Mo6Al7 (R-3m) (+2% uniaxial strain along [0001], other dimensions held) was studied in DFT-LDA, where its density of states within about 0.4 eV of the Fermi energy equals 0.596 states/eV per atom. BaSrZn$_6$In (P3m1, No. 156) was studied in BLYP, where its density of states within about 0.4 eV of the Fermi energy equals 0.475 states/eV per atom. CoRhNi$_4$Al$_8$ (P2/m, No. 10) was studied in TM, where its density of states within about 0.4 eV of the Fermi energy equals 0.260 states/eV per atom. Within SCAN+rVV10, CaAgZnSi$_2$ (F222, No. 22) (I-4m2 order) is found to have a density of states within about 0.4 eV of the Fermi energy of 0.193 states/eV per atom. BaAg2 (Imma) (on the lattice of BaZn2) was studied in WC, where its density of states within about 0.4 eV of the Fermi energy equals 0.456 states/eV per atom. Within vdW-DF-C09, CaAs (P$\bar{6}$2m, No. 189) (-0.5% uniaxial strain along [0001]) is found to have a density of states within about 0.4 eV of the Fermi energy of 0.116 states/eV per atom. Within TM, Sc$_5$HfN$_6$ (C2/m, No. 12) (-0.5% uniaxial strain along [100]) is found to have a density of states within about 0.4 eV of the Fermi energy of 0.123 states/eV per atom. CrAl (Pm$\bar{3}$m, No. 221) was studied in DFT-LDA, where its density of states within about 0.4 eV of the Fermi energy equals 1.285 states/eV per atom and its largest atomic spin magnetic moment equals 2.346 Bohr magnetons.